Calculated properties

compound, space group, system, theory, remark, surface energy σ [J/m²]
Fe4Co, P-3m1, "(10-10) surface, 8.4 Å film", MACE-MPA-0 (machine-learned potential), -, 2.12
(1 0 0) ordered Ta₀.₅Nb₂.₅W surface, I4/mmm, film thickness 6.9 Å, HISS, doubtful: it includes the strain energy of another functional's geometry, 2.86
(112̄0) In₃Al₂N₄As surface, R3m, film thickness 3.5 Å, HSE06, doubtful: it includes the strain energy of another functional's geometry, 0.73
(1 0 1) Ca₂LaAu₂ surface, P4/mbm, film thickness 7.6 Å, HSE06, doubtful: it includes the strain energy of another functional's geometry, 0.82
(0 0 1) TiPd₂ surface, I4/mmm, film thickness 17.2 Å, HISS, doubtful: it includes the strain energy of another functional's geometry, 1.81
(1 0 0) AcZnPO surface, P4/nmm, film thickness 6.1 Å, SevenNet-l3i5 (machine-learned potential), -, 0.86
(1 0 0) Na₂SrCoO₄ surface, I4̄, film thickness 14.2 Å, r2SCAN+rVV10, doubtful: it includes the strain energy of another functional's geometry, 0.98
(112̄0) Co₂Al₅ surface, R3̄m, film thickness 6.9 Å, BEEF-vdW, doubtful: it includes the strain energy of another functional's geometry, 1.56